Computed values

Calculations on an interstitial O2 molecule in amorphous In-Ga oxide (In:Ga = 1:5) (charge -2, as a peroxide ion, with O bonded to Ga at 2.15 Å, In at 2.17 Å, and O bonded to Ga at 1.92 Å, In at 2.28 Å) with r2SCAN (remark: a learned potential made the glass) yield an oxygen–oxygen bond length of 1.463 Å, a highest harmonic wavenumber of the defect with the host atoms frozen of 893 cm⁻¹ and a ⟨q_Bader⟩ of those O atoms of -0.71 e.